With HSE06 (partly with r2SCAN force constants) + Boltzmann transport (3- and 4-phonon and isotope scattering), we obtain for wurtzite InN [P63mc] (averaged over directions) (remark: only informally compared with measurements) a lattice thermal conductivity at 300 K (free paths limited by boundaries to 20 nm) of 13.4 W/(m K), a lattice thermal conductivity at 300 K (free paths limited by boundaries to 100 nm) of 37.7 W/(m K) and a lattice thermal conductivity at 300 K (free paths limited by boundaries to 1000 nm) of 88.3 W/(m K).
With DFT-HSE06, we obtain for the point defect $\mathrm{Ag_{Si}}$ in β-Si$_3$N$_4$ (overall spin moment 3 μB when the defect charge is 0, 2 μB when it is -1) (remark: such values missed their lab check) a relaxation energy (charge 0, from the geometry of charge -1) of 0.56 eV, a Huang Rhys factor (charge 0, from the geometry of charge -1) of 12, an effective phonon energy (charge 0, along the 0/-1 configuration coordinate) of 35 meV, a relaxation energy (charge -1, from the geometry of charge 0) of 0.61 eV, a Huang Rhys factor (charge -1, from the geometry of charge 0) of 13 and an effective phonon energy (charge -1, along the 0/-1 configuration coordinate) of 37 meV.
With r2SCAN+rVV10, we obtain for wurtzite AlN alloyed with La at 16.7% of the cation sites ((0001) growth plane, -2% biaxial strain, disorder represented by a single quasi-random Al$_{40}$La$_8$N$_{48}$ supercell) (remark: not checked against measurements) a static permittivity perpendicular to c (at fixed strain) of 10.96 and a static permittivity along c (at fixed strain) of 12.98.
Calculations on rock salt AlN with Ca on 12.5% of the cation sites and Ge on 12.5% of the cation sites (stress-free, one quasi-random Al36Ca6Ge6N48 cell) with DFT-r2SCAN (remark: the same calculation in HSE06 missed its lab check) yield a theoretical band gap (counting any defect levels) of 1.83 eV.
With DD-r2SCAN, we obtain for Ga on Si's site in zinc-blende SiGe [F-43m] (an ordered alloy, in its lowest form at each charge) (remark: not checked against measurements) a relaxation volume (charge -1, Fermi level at the valence band top) of 3.1 Å³, a relaxation volume (charge -1, Fermi level at the conduction band bottom) of 5.7 Å³, a slope of the formation energy with tensile biaxial strain in the (001) plane (charge -1, Fermi level at the valence band top) of -22 meV/% and a slope of the formation energy with tensile strain under uniaxial stress along [110] (charge -1, Fermi level at the valence band top) of -10 meV/%.
With rev-vdW-DF2 on r2SCAN+rVV10 geometries, we obtain for the reaction Si-F + HBr → Si-Br + HF of one molecule with one Si-F bond in fluorinated silicate glass (SiOF) containing 7 at.% F (Si$_{36}$F$_8$O$_{68}$ cell) (local environment of one 1.58 Å bond selected for low product-state energy: target Si linked to 1 F and 3 O, outgoing F to 1 Si) (remark: the same calculation in r2SCAN+rVV10 missed its lab check on reaction energies; the glass is a bond-switching model) a reaction energy (from the free gas and the empty glass, with the by-product removed to the gas, negative if favourable) of 0.39 eV.
With DFT-PBEsol, we obtain for O atoms randomly occupying interstitial sites in Mo [Im$\bar{3}$m] (12.0 defects per 100 lattice sites) a density of states at the Fermi level of 0.67 states/(eV atom).
Calculations on an O atom (bonded to 2 In and 1 Ga; 3.04 Å from the defect) at an O vacancy holding one H (charge -1; as H on metal; the missing O was bonded to 2 In and 1 Ga; nearest metals In at 1.6 Å, In at 2.0 Å, In at 2.9 Å, In at 3.5 Å and Ga at 3.5 Å) in underdense amorphous InGaZnO$_4$ of density 5.24 g/cm³ with DFT-r2SCAN (remark: not checked against measurements; a learned potential made the glass; metals trap two of the electrons, and in HSE06 such forms are almost never as stable as charge +1; without the cell's charged background, about 0.2 eV higher per unit of positive charge; with the core hole its sign may differ) yield an initial-state O 1s binding-energy shift (relative to its element's mean in the defect-free film) of 0.12 eV and an initial-state O 1s binding-energy shift (relative to the same atom without the defect) of -0.34 eV.
Calculations on the transition state for gas-phase ligand exchange between BCl$_3$ and SiH(CH$_3$)$_3$ to give BHCl$_2$ and SiCl(CH$_3$)$_3$ (on the S = 0 spin surface) with ωB97X-D3(BJ) yield a Si-Cl distance (forming bond) of 2.52 Å and a Si-Cl Mayer bond order (forming bond) of 0.42.
With harmonic transition-state theory on r2SCAN+rVV10//rev-vdW-DF2, we obtain for RuCl(CO)$_2$(a) → RuCl(CO)(a) + CO(a) on the (110) face of CsCl-prototype RuSi terminated by both Ru and Si (remark: the same calculation in rev-vdW-DF2 missed its lab check on barriers) a log10 of the forward rate constant in s⁻¹ (200 °C) of 3.1, a log10 of the forward rate constant in s⁻¹ (300 °C) of 4.7, a log10 of the forward rate constant in s⁻¹ (400 °C) of 5.9 and a log10 of the backward rate constant in s⁻¹ (300 °C, per site at unit coverages) of 3.2.
With scalar-relativistic r2SCAN, we obtain for a pair of neutral Ar and Pb atoms in vacuum (lowest electronic state found, positive when Pb carries the partial positive charge) a dipole moment (0.3 Å apart) of 3.42 D, a dipole moment (0.35 Å apart) of 3.80 D, a dipole moment (0.4 Å apart) of 3.33 D, a dipole moment (0.45 Å apart) of 0.51 D, a dipole moment (0.5 Å apart) of -2.22 D and a dipole moment (0.6 Å apart) of -3.67 D.
Calculations on a $\mathrm{N_{O}}$-$\mathrm{C_{Al}}$ pair in α-Al$_2$O$_3$ (in the q = -2 charge state) with DFT-r2SCAN yield a Bader charge of Al (one atom 2.2 Å from the defect's centre) of 2.50 e, a Bader charge of Al (one atom 2.3 Å from the defect's centre) of 2.50 e, a Bader charge of Al (one atom 2.4 Å from the defect's centre) of 2.50 e, a Bader charge of O (one atom 2.5 Å from the defect's centre) of -1.62 e, a Bader charge of O (mean over 2 atoms 2.6 Å from the defect's centre) of -1.60 e and a Bader charge of O (one atom 2.7 Å from the defect's centre, the lower in value of 2 sorts there) of -1.68 e.
With r2SCAN+rVV10//rev-vdW-DF2, we obtain for the reaction RuCp2* → Ru(cyclo[CCHCHCHCH])(Cp)* + H* on Ru(0001) precovered with 7.5 NH per nm² (lateral cell area: 1.59 nm²) (remark: the same calculation in rev-vdW-DF2 missed its lab check on clean surfaces' barriers; any barrier to entering the layer is left out) an energy of the transition state relative to the gas-phase reactant of -0.61 eV.
With DFT-r2SCAN, we obtain for an O vacancy near the interface of SiO2 on Si(001) under 1.5% biaxial tension (2.7 Å from interface 1 in a-SiO$_2$, coordinated by 2 Si) (remark: one site in one model; one charge is only metastable; not converged with the cell's size; the same calculation in HSE06 missed its lab check) a transition level above valence band of Si (+2/+1) of -0.72 eV and a transition level above valence band of Si (+2/0) of -1.78 eV.
With DFT-PBEsol, we obtain for N atoms randomly occupying interstitial sites in Co [P6$_3$/mmc] (c = 3.1/100 per lattice site, FM starting guess) a shortest distance from N to the nearest N of 4.28 Å, a shortest distance from N to the nearest Co of 1.81 Å and a shortest distance from Co to the nearest Co of 2.33 Å.
With a collision-limit estimate on CCSD(T)//PBE0-D3(BJ), we obtain for the gas-phase reaction Mn(MeCp)(CO)3 → Mn(MeCp)(CO)2 + CO (remark: not checked against measurements; a ground state's spin is unsure) a log10 of an upper bound on the high-pressure rate constant in s⁻¹ (200 °C) of -6.1, a log10 of an upper bound on the high-pressure rate constant in s⁻¹ (300 °C) of -1.7 and a log10 of an upper bound on the high-pressure rate constant in s⁻¹ (400 °C) of 1.3.
With RPBE//rev-vdW-DF2, we obtain for Ni(CO)4 adsorbed on Al/Ni-terminated NiAl(110) precovered with 12.8 Al per nm² (0.94 nm² cell) (remark: the same calculation in rev-vdW-DF2 missed its lab check on clean surfaces; the surface itself rearranges; an adsorbed state may be short-lived) an adsorption energy (negative if bound) of 0.61 eV.
With r2SCAN+rVV10, we obtain for a neutral C atom on Si's site in clean 2×1 Si(001) with all top-layer sites occupied by phosphorus (lateral cell area of 2.36 nm²) (remark: this method missed its lab check) a segregation energy from the ninth atomic layer to the second atomic layer (negative if favourable) of 0.97 eV, a segregation energy from the ninth atomic layer to the third atomic layer (between the dimer rows) (negative if favourable) of 0.89 eV, a segregation energy from the ninth atomic layer to the third atomic layer (under a dimer row) (negative if favourable) of -1.09 eV, a segregation energy from the ninth atomic layer to the fourth atomic layer (between the dimer rows) (negative if favourable) of 0.50 eV, a segregation energy from the ninth atomic layer to the fourth atomic layer (under a dimer row) (negative if favourable) of -0.63 eV and a segregation energy from the ninth atomic layer to the sixth atomic layer (negative if favourable) of -0.03 eV.
Calculations on O_i in a-In-Ga-Zn-O (In:Ga:Zn = 2:3:1) (at a site where it relaxes in charge state 0 to a peroxide ion, with O–Ga bonds of 1.93 and 1.96 Å on one O and 2.00 and 2.07 Å on the other) with DFT-r2SCAN (remark: a learned potential made the glass; not checked against measurements, and a related check on crystals missed; the RPA puts such levels lower in energy; one site in one model; includes a lasting rearrangement of the glass) yield a transition level below conduction band (0/-2) of 0.69 eV.
With DFT-r2SCAN, we obtain for an O atom (bonded to 3 In and 1 Zn at 2.11 to 2.26 Å) in non-crystalline In–Ga–Zn oxide with [In]:[Ga]:[Zn] = 10:1:1 (defect-free, melt-quenched sample 3) (remark: such values missed their lab check; a learned potential made the glass; the sign means little, as η is near 1) a quadrupole coupling C_Q of ¹⁷O of -2.72 MHz and a field-gradient asymmetry η of 1.
With LAK + Landauer transport, we obtain for the Σ33 (118)[1-10] symmetric tilt grain boundary in bcc Nb (remark: the same calculation in r2SCAN missed its lab check) a specific resistance of 0.620 fΩ m², a mean electron reflection probability of 54.2 % and a Landauer conductance per area of 0.8738 ×10¹⁵ S/m².
Calculations on an ordered monolayer of the thiol C12H26S (R-SH → RS* + H*, R = dodecyl, H* on a surface anion) on bare wurtzite ZnO(10-10) with rev-vdW-DF2 (remark: this kind of calculation missed its lab check) yield a packing density with the lowest energy per molecule (out of 2.98, 3.98 and 4.47) of 2.98 molecules/nm².
With ωB97M-V/SMD//B3LYP-D4, we obtain for the attack of aqueous OH⁻ on the SiGeSn cluster model Si(SiH$_3$)(SnH$_3$)(OH)-SiH$_3$ with cleavage of the Si–Si bond (with 3 extra explicit water molecules and 1 M etchant, via an associative route) (remark: this method missed its lab check) an electronic energy of the product complex relative to the separated reactants of -160.9 kJ/mol.
Calculations on the mean line of the regular Si atoms inside the Si0.5Ge0.5 in a stack of SiO$_2$ on strained Si$_{0.5}$Ge$_{0.5}$(001) lattice-matched in plane to Si with r2SCAN ΔSCF on HSE06 geometries (remark: one small model of the interface; the alloy is an ordered stand-in) yield a core-level Si 2p binding energy (from the valence band maximum of Si0.5Ge0.5, calibrated to one measured line) of 99.78 eV.